Calculations on Ir1 Mn3 [Cmcm, orthorhombic] with r²SCAN yield a net spin moment of 1.0 Bohr magnetons per atom.